Simulation summary

When Y2EuO4I (P4/mmm, #123) (lattice fixed to that of EuSb2O4I) is calculated with r²SCAN, the magnetic moment per atom is 0.75 μB/atom.

We ran WC on Co4AgNb (F-43m, #216) (lattice fixed to that of NbAgCu4) and found that its magnetic moment per atom is 0.65 μB/atom.

When CrTaSiC3 (P3m1, #156) is calculated with LAK, the magnetic moment per atom is 0.45 μB/atom.

We ran HISS on VRb2F4 (I4/mmm, #139) and found that its magnetic moment per atom is 0.00 μB/atom.

When VS2 (P6_3mc, #186) is calculated with rVV10, the magnetic moment per atom is 0.18 μB/atom.

We ran r²SCAN+rVV10 on NiCs2F5 (P4/mmm, #123) and found that its magnetic moment per atom is 0.00 μB/atom.

We ran rVV10 on MoTaHf2S4Se4 (C2/m, #12) (remark: not the ground state) and found that its magnetic moment per atom is 0.18 μB/atom.

We ran PBEsol on InCo2Y2 (Immm, #71) and found that its magnetic moment per atom is 0.08 μB/atom.